Relaxed structures from a DFT study of the gas-phase ligand exchange Mo(CH2CHCH2)4 + AlCl3 → Mo(CH2CHCH2)3Cl + Al(CH2CHCH2)Cl2

They can include metastable forms and fragments. Learned potentials proposed many of the starting structures.

A free molecule (12 C, 20 H and 1 Mo atoms, singlet), relaxed in ωB97X-D3(BJ):
33
pbc="F F F"
Mo 0 -0.001 0
C -0.628 -0.6 -2.127
H -0.332 0.168 -2.844
H -0.386 -1.618 -2.453
C -1.8 -0.454 -1.347
H -2.355 -1.348 -1.053
C -2.128 0.731 -0.674
H -1.956 1.711 -1.116
H -2.952 0.686 0.043
C 1.266 0.134 1.911
H 2.355 0.177 1.791
H 0.939 -0.609 2.639
C 0.571 1.358 1.757
H 1.128 2.249 1.461
C -0.825 1.436 1.666
H -1.478 0.81 2.271
H -1.252 2.399 1.371
C 2.049 -0.006 -1.148
H 2.926 -0.44 -0.662
H 1.815 -0.418 -2.128
C 1.707 1.307 -0.795
H 2.308 1.77 -0.01
C 0.485 1.914 -1.171
H 0.113 1.839 -2.194
H 0.25 2.87 -0.69
C 0.903 -2.163 0.157
H 1.277 -2.645 -0.751
H 1.619 -2.106 0.975
C -0.479 -2.21 0.382
H -1.084 -2.67 -0.402
C -1.122 -1.448 1.387
H -0.718 -1.399 2.399
H -2.217 -1.426 1.352

A free molecule (9 C, 1 Cl, 15 H and 1 Mo atoms, singlet), relaxed in ωB97X-D3(BJ):
26
pbc="F F F"
Mo -0.175 0.208 -0.362
C -1.934 -0.443 0.925
H -2.713 0.311 1.064
H -2.285 -1.399 0.538
C -0.785 -0.35 1.734
H -0.726 0.473 2.447
C 0.373 -1.101 1.43
H 0.307 -2.157 1.166
H 1.289 -0.833 1.968
C 1.592 -0.942 -1.244
H 2.333 -0.363 -1.803
H 2.017 -1.592 -0.477
C 0.405 -1.304 -1.923
H 0.206 -0.856 -2.901
C -0.659 -1.898 -1.235
H -0.479 -2.648 -0.464
H -1.621 -1.966 -1.748
C -0.596 2.356 0.242
H -0.549 2.878 -0.718
H -1.49 2.568 0.836
C 0.59 1.97 0.889
H 0.631 1.832 1.972
C 1.634 1.456 0.097
H 2.534 1.046 0.56
H 1.785 1.881 -0.905
Cl -1.684 0.875 -2.089

The reactants' complex (1 Al, 12 C, 3 Cl, 20 H and 1 Mo atoms, singlet), relaxed in ωB97X-D3(BJ):
37
pbc="F F F"
Mo -0.168 -0.039 -0.483
C -0.644 -0.32 -2.697
H -0.351 0.556 -3.277
H -0.329 -1.266 -3.15
C -1.864 -0.347 -1.982
H -2.391 -1.296 -1.862
C -2.287 0.709 -1.164
H -2.139 1.751 -1.444
H -3.147 0.522 -0.517
C 0.991 -0.054 1.575
H 2.06 0.024 1.361
H 0.627 -1.013 1.944
C 0.161 1.114 1.436
H 0.662 2.076 1.341
C -1.224 1.078 1.338
H -1.817 0.31 1.829
H -1.731 2.028 1.16
C 1.936 0.229 -1.493
H 2.808 -0.237 -1.028
H 1.778 -0.038 -2.536
C 1.507 1.457 -0.969
H 2.034 1.824 -0.085
C 0.278 2.055 -1.326
H -0.036 2.114 -2.368
H -0.038 2.915 -0.726
C 0.822 -2.15 -0.608
H 1.271 -2.479 -1.548
H 1.493 -2.176 0.25
C -0.565 -2.305 -0.466
H -1.106 -2.662 -1.344
C -1.297 -1.734 0.599
H -0.96 -1.822 1.634
H -2.388 -1.75 0.504
Al 1.422 0.211 3.67
Cl 2.854 -1.319 3.961
Cl 2.201 2.17 3.837
Cl -0.427 -0.137 4.635

An intermediate (1 Al, 12 C, 3 Cl, 20 H and 1 Mo atoms, singlet), relaxed in ωB97X-D3(BJ):
37
pbc="F F F"
Mo 0.301 -0.456 0.215
C -2.06 -0.236 0.176
H -2.272 0.705 0.685
H -2.626 -0.408 -0.742
C -1.684 -1.345 0.936
H -1.866 -2.353 0.555
C -0.861 -1.142 2.062
H -1.007 -0.246 2.668
H -0.505 -2.02 2.604
C 2.564 0.512 -0.014
H 2.356 1.483 0.434
H 3.071 0.517 -0.982
C 2.606 -0.634 0.754
H 3.085 -1.521 0.33
C 1.791 -0.786 1.906
H 1.63 0.087 2.543
H 1.837 -1.732 2.446
C 0.507 1.286 -1.628
H 1.046 0.612 -2.294
H 1.061 2.149 -1.252
C -0.862 1.372 -1.695
H -1.383 0.579 -2.237
C -1.652 2.538 -1.255
H -1.326 3.408 -1.852
H -2.726 2.387 -1.435
C -0.185 -1.607 -1.71
H -1.141 -2.116 -1.561
H -0.099 -1.074 -2.66
C 0.973 -2.141 -1.129
H 1.962 -1.982 -1.567
C 0.779 -2.707 0.149
H 1.645 -3.073 0.705
H -0.129 -3.286 0.33
Al -1.377 3.214 0.59
Cl -3.134 3.122 1.786
Cl 0.085 1.795 1.512
Cl -0.402 5.101 0.629
